* a-InGaZnO4 (cooling rate 3 K/ps), 11 O atoms (those within 4 Å of the defect) at an O vacancy holding one H (charge +1; as H on metal; the missing O was bonded to 3 In; nearest metals In at 2.1 Å, In at 2.1 Å, In at 2.2 Å, Zn at 2.9 Å and Ga at 3.4 Å): r²SCAN (remark: not checked against measurements; a learned potential made the glass; without the cell's charged background, about 0.2 eV higher per unit of positive charge) mean O 1s ΔBE (initial state, same atoms, defective minus defect-free) 0.27 eV